hybrid DFT (HSE06) run on Si4C [No. 44], neutral Cu interstitial, 30-atom cell, C-rich (remark: doubtful: it includes the strain energy of another functional's geometry) finished: defect formation energy = 1.80 eV
DFT-PBEsol run on (11-20) BeHgS2 surface [No. 160], 7.5 Å film finished: calculated band gap = 1.68 eV
DFT (r2SCAN) run on TaNb2Si6 [C222] finished: calculated band gap = 0.00 eV
SevenNet-0 (machine-learned potential) run on Au4Al3 [Fmmm] finished: volume = 17.1 Å³ per atom
DFT-PBEsol run on Sr3Zn3Ga [No. 2], Hg-for-Zn substitution (next to 2 Zn), 1 in 12 finished: density of states within about 0.4 eV of the Fermi level = 0.686 states/eV per atom
HISS+SOC run on (100) HfNb2Si2 surface [No. 127], 6.8 Å film finished: work function = 4.03 eV
SOGGA run on Ta5MoC5 [No. 1] (remark: doubtful: it includes the strain energy of another functional's geometry) finished: energy of mixing from Mo6C5 and Ta6C5 in the C2/m structure = -6.839 meV/atom
optB88-vdW run on SrMgAl3 [No. 119], neutral Al self-interstitial, 45-atom cell, from the pure elements (remark: doubtful: it includes the strain energy of another functional's geometry) finished: defect formation energy = 2.19 eV
hybrid DFT (HSE06) run on (101) Sr2Cu surface [No. 140], 10.3 Å film (remark: doubtful: it includes the strain energy of another functional's geometry) finished: surface energy = 0.37 J/m²
OFR2 run on θ-CuGa2 [P4/mmm] finished: density of states within about 0.4 eV of the Fermi level = 0.260 states/eV per atom
DFT (r2SCAN) run on MgSe2 [No. 58], neutral missing Mg atom, 24-atom cell finished: mean outward shift of the defect site's first shell of neighbours = -0.039 Å, largest shift of a host atom = 0.104 Å
DFT (r2SCAN) run on (010) BaSrGe2 surface [No. 26], 18.8 Å film finished: mean distance to the nearest neighbour = 2.947 Å, distance between the film's outermost nuclei = 17.71 Å, shortest distance between two atoms = 2.599 Å
PBEsol+DMFT run on Cu2Ti3CrS8 [No. 166], neutral Cr-on-Ti antisite defect, 28-atom cell (remark: not the ground state) finished: largest lasting moment of a d shell in the paramagnet = 3.089 μB, largest instantaneous moment of a d shell = 3.324 μB
LAK run on (010) ZnGaNO surface [No. 26], 11.2 Å film (remark: doubtful: it includes the strain energy of another functional's geometry) finished: surface energy = 1.53 J/m²
r²SCAN+D3(BJ)-ATM run on (001) IrAg2Zn8 surface [No. 71], 17.0 Å film finished: surface energy = 1.23 J/m²
DFT-PBEsol run on (100) LaNiRhSn2 surface [No. 129], 8.8 Å film finished: surface energy = 1.23 J/m²